First-principles data

Within DFT-PBEsol, a stepped Nb(110) surface with a single Hf adatom at a close-packed step is found to have a closest Nb contact distance at the base of the step of 2.70 angstrom, a Bader charge at the foot of the step of 0.32 e and a Hirshfeld local magnetic moment magnitude at the bottom of the step of 0.00 μB.